First-principles data

LDA (CP2K, on a learned potential's structure) run on a Σ13(510) grain boundary in Cu with C in hole 2 finished: specific resistance = 0.4 fΩ m²
PET-MAD (a learned potential) run on Ge hopping along Si⁰-Si²⁺-O at a Si(001)/SiO2 interface, model A (entry 3: Si-Si 2.40 Å, Si-O-Si 126°) finished: energy change in the hop = 0.229 eV, migration barrier = 0.789 eV
PET-MAD (a learned potential) run on W Σ3(111) grain boundary with S substituted at the loose site finished: segregation energy per defect = -3.10 eV, excess volume = 0.922 Å
BEEF-vdW (VASP, free layers: 2, k points: 12, layers: 4) run on chemisorbed oxygen on Rh(111) with +3.5% lattice strain finished: O adsorption energy at 1/4 ML = -1.91 eV, O adsorption energy from 1/4 to 1/2 ML = -1.38 eV, O adsorption energy from 1/2 to 1 ML = -0.893 eV